We ran r2SCAN on orthorhombic Mg7Ni2In2 in Immm, #71 and found that its mean Bader charge (Mg) is 1.38 e, its mean Bader charge (Ni) is -3.21 e and its mean Bader charge (In) is -1.63 e.

We ran r2SCAN on orthorhombic La3Zn4Ge4 in Immm, #71 and found that its plasma frequency is 2.98 eV, its rms Fermi velocity is 4.73 ×10⁵ m/s, its resistivity times mean free path is 27.8 ×10⁻¹⁶ Ω m², its lowest plasma frequency is 2.87 eV, its highest plasma frequency is 3.06 eV and its resistivity times mean free path along best axis is 26.9 ×10⁻¹⁶ Ω m².

We ran r2SCAN on hexagonal MnCuGa in P-62m, #189 and found that its states at the Fermi level per eV per atom of its element (Mn 3d) is 0.51, its states at the Fermi level per eV per atom of its element (Cu 3d) is 0.099, its states at the Fermi level per eV per atom of its element (Ga 4s) is 0.049 and its states at the Fermi level per eV per atom of its element (Ga 4p) is 0.28.

We ran r2SCAN on tetragonal CrRuIr6 in P4/mmm, #123 and found that its quadrupole coupling size (Ru) is 19.1 MHz and its highest NQR line (Ru) is 5.73 MHz.

We ran r²SCAN+U+rVV10 on trigonal KCaCrBr6 in P-31c, #163 and found that its quadrupole coupling size (Ca) is 1.05 MHz, its highest NQR line (Ca) is 0.226 MHz, its field gradient Vzz (Cr) is -0.129 ×10²¹ V/m², its field gradient's asymmetry (Cr) is 0.00, its quadrupole coupling size (Cr) is 0.469 MHz and its highest NQR line (Cr) is 0.235 MHz.

We ran r2SCAN on cubic La6Pd13Cd4 in Im-3m, #229 (remark: metallic, and in good metals electrons carry most of the heat) and found that its bulk over shear modulus is 2.83, its longitudinal sound speed is 3.97 km/s, its transverse sound speed is 1.95 km/s, its mean sound speed is 2.18 km/s, its Debye temperature is 236 K and its minimum lattice thermal conductivity is 0.57 W/(m K).

When orthorhombic AuInTe2 in Pccm, #49 is calculated with r²SCAN+rVV10, the formation energy is -0.26 eV per atom.

We ran HSE06 on hexagonal La3MnWO6S3 in P6_3/m, #176 and found that its calculated least direct gap is 0.82 eV and its calculated band gap with spin-orbit coupling is 0.80 eV.